[r²SCAN] amorphous indium-zinc oxide (1:3 In:Zn), O atom (bonded to 1 In and 3 Zn; 2.56 Å from the defect) at an O vacancy with one H 2.2 Å away (charge -1; as H on metal; the missing O was bonded to 1 In and 3 Zn; the metals nearest to the vacant site are Zn at 1.6 Å, In at 1.9 Å, Zn at 2.1 Å, Zn at 2.2 Å and Zn at 3.2 Å) (remark: not checked against measurements; a learned potential made the glass; the structure isn't a minimum in HSE06; it may ionize in a larger cell; metals trap two of the electrons, and in HSE06 such forms are almost never as stable as charge +1; without the cell's charged background, about 0.2 eV higher per unit of positive charge; with the core hole its sign may differ): initial-state O 1s core-level binding energy shift relative to the O average in the defect-free film = -0.17 eV, initial-state ΔBE(O 1s) vs. the same atom without the defect = -0.18 eV
[r²SCAN] amorphous gallium-zinc oxide (1:1 Ga:Zn), O atom (neighbours Ga at 1.89 Å (which has 4 O), Ga at 1.90 Å (4 O), Ga at 1.99 Å (4 O), Zn at 2.48 Å (4 O); 2.62 Å from the defect) at an O vacancy (charge +2; the missing O was bonded to 1 Ga and 3 Zn; nearest metals Ga at 2.2 Å, Zn at 2.7 Å, Zn at 2.8 Å, Zn at 2.8 Å and Zn at 3.1 Å) (remark: not checked against measurements; a learned potential made the glass; includes a lasting rearrangement of the glass; without the cell's charged background, about 0.2 eV higher per unit of positive charge; with the core hole its sign may differ): initial-state O 1s core-level binding energy shift relative to the O average in the defect-free film = 1.33 eV, initial-state ΔBE(O 1s) vs. the same atom without the defect = 1.03 eV
[r²SCAN] amorphous In-Zn oxide (In:Zn = 1:1), O atom (bonded to 2 In and 2 Zn; 3.85 Å from the defect) at an O vacancy (charge +2; the missing O was bonded to 2 In and 2 Zn; nearest metals Zn at 2.4 Å, In at 2.5 Å, Zn at 2.7 Å, In at 2.8 Å and Zn at 2.9 Å) (remark: not checked against measurements; a learned potential made the glass; without the cell's charged background, about 0.2 eV higher per unit of positive charge; with the core hole its sign may differ): initial-state O 1s core-level binding energy shift relative to the O average in the defect-free film = 0.03 eV, initial-state ΔBE(O 1s) vs. the same atom without the defect = 0.30 eV
[r²SCAN] In₂O₃ with an amorphous structure, O atom (bonded to 3 In; 2.21 Å from the defect) at an O vacancy holding two H (charge +2; as one H on metal and a hydroxyl; the missing O was bonded to 3 In; nearest metals In at 2.2 Å, In at 2.3 Å, In at 2.4 Å, In at 3.2 Å and In at 3.2 Å) (remark: not checked against measurements; a learned potential made the glass; without the cell's charged background, about 0.2 eV higher per unit of positive charge; with the core hole its sign may differ): initial-state O 1s core-level binding energy shift relative to the O average in the defect-free film = 0.14 eV, initial-state ΔBE(O 1s) vs. the same atom without the defect = 0.19 eV
[r²SCAN] amorphous In-Ga-Zn oxide (In:Ga:Zn = 5:1:6), O atom (bonded to 2 In and 2 Zn; 3.04 Å from the defect) at an O vacancy (charge +2; the missing O was bonded to 4 Zn; nearest metals Zn at 2.5 Å, Zn at 2.6 Å, Zn at 2.6 Å, Zn at 2.9 Å and Zn at 3.0 Å) (remark: not checked against measurements; a learned potential made the glass; without the cell's charged background, about 0.2 eV higher per unit of positive charge; with the core hole its sign may differ): initial-state O 1s core-level binding energy shift relative to the O average in the defect-free film = 0.12 eV, initial-state ΔBE(O 1s) vs. the same atom without the defect = 0.20 eV
[r²SCAN] amorphous indium gallium zinc oxide with an atomic ratio of In:Ga:Zn = 2:3:1, O atom (bonded to 1 In, 2 Ga and 1 Zn; 3.93 Å from the defect) at interstitial H (charge -1; as a hydroxyl; nearest metals Ga at 2.3 Å, Ga at 2.4 Å, In at 2.7 Å, In at 2.8 Å and In at 3.0 Å) (remark: not checked against measurements; a learned potential made the glass; metals trap two of the electrons, and in HSE06 such forms are almost never as stable as charge +1; includes a lasting rearrangement of the glass; without the cell's charged background, about 0.2 eV higher per unit of positive charge; with the core hole its sign may differ): initial-state O 1s core-level binding energy shift relative to the O average in the defect-free film = 0.46 eV, initial-state ΔBE(O 1s) vs. the same atom without the defect = -0.09 eV
[r²SCAN] amorphous gallium-zinc oxide (1:2 Ga:Zn), O atom (bonded to 1 Ga and 3 Zn; 2.26 Å from the defect) at an O vacancy (charge +2; the missing O was bonded to 1 Ga and 2 Zn; nearest metals Zn at 1.7 Å, Ga at 2.6 Å, Zn at 3.1 Å, Zn at 3.2 Å and Ga at 3.3 Å) (remark: not checked against measurements; a learned potential made the glass; without the cell's charged background, about 0.2 eV higher per unit of positive charge; with the core hole its sign may differ): initial-state O 1s core-level binding energy shift relative to the O average in the defect-free film = -0.07 eV, initial-state ΔBE(O 1s) vs. the same atom without the defect = -0.24 eV
[r²SCAN] amorphous InGaZnO4 (cooled at 3 K/ps), O atom (bonded to 2 In and 1 Ga; 3.28 Å from the defect) at interstitial H (charge -1; as a hydroxyl; nearest metals Ga at 2.3 Å, Zn at 2.4 Å, Zn at 2.5 Å, Zn at 2.6 Å and In at 2.6 Å) (remark: not checked against measurements; a learned potential made the glass; it may ionize in a larger cell; metals trap two of the electrons, and in HSE06 such forms are almost never as stable as charge +1; without the cell's charged background, about 0.2 eV higher per unit of positive charge; with the core hole its sign may differ): initial-state O 1s core-level binding energy shift relative to the O average in the defect-free film = -0.04 eV, initial-state ΔBE(O 1s) vs. the same atom without the defect = 0.18 eV